compound  space group  theory  result
Nb4GeC2Sb  No. 187  DFT (r2SCAN)  phonon-limited resistivity at 300 K 37 μΩ cm
HfPb2GeO8  No. 44  DFT (r2SCAN)  density 8.854 g/cm³; mean distance to the nearest neighbour 1.991 Å; lattice constant a 6.772 Å; lattice constant b 6.786 Å; lattice constant c 6.477 Å; mean distance from the Pb site to its 6 nearest neighbours 2.161 Å
AgBS2  No. 122  DFT (r2SCAN)  volume 16 Å³/atom
Ba2As  Fm-3m  PET-OMAD-S (machine-learned potential)  shear modulus (Hill average) 22.83 GPa; Young's modulus (Hill average) 55.18 GPa; elastic constant C11 66.64 GPa; elastic constant C12 14.03 GPa; elastic constant C44 20.76 GPa; Poisson's ratio (Hill average) 0.209
ScTiMn4  No. 216  LDA+SOC  density of states within about 0.2 eV of the Fermi level 1.431 states/eV per atom; largest spin moment on one atom 0.375 μB; largest orbital moment on one atom, in size 0.006 μB
K2AlGaS4  No. 5  DFT-LDA  mean electron mass 0.32 m_e
Ba2Sr2Ti2Se5S3  P1  r²SCAN+SOC  mean electron mass 1.48 m_e
In3BP4  No. 115  DFT (PBEsol)  bulk modulus 80 GPa